Computed values

| crystal | symmetry | functional | calculated VBM–CBM gap [eV] |
|---|---|---|---|
| LaAgO | P4/nmm | DFT-HSE06 | 0.00 |
| Mg<sub>2</sub>AsP<sub>7</sub> | P1 | GW (G0W0@r²SCAN) | 1.19 |